tetragonal Ba2MgSi2O7, oxygen monovacancy, site 4e at 0.36 0.86 0.75 | r2SCAN with HSE06 band edges (remark: further charges may be stable; From another starting structure this defect rearranged the whole cell, so a lower form exists, its energies are upper limits, and its levels may be wrong) | emission width at 300 K (hole capture at charge 0): 0.75 eV
YPdSi2 (001) (space group Pnma, #62), terminated by Si over Y | DFT (r2SCAN) | work function: 3.99 eV
VNiP (space group Pnma), (001) surface, ending in V over P | DFT (r2SCAN) | outer atoms move out from slab middle (V): -0.16 Å
CaF2, interstitial nitrogen diffusion, fluorite-type, q = +1, unpaired electrons: 2 | DFT (r2SCAN) (remark: this method missed its lab check) | migration barrier (in all three dimensions): 0.65 eV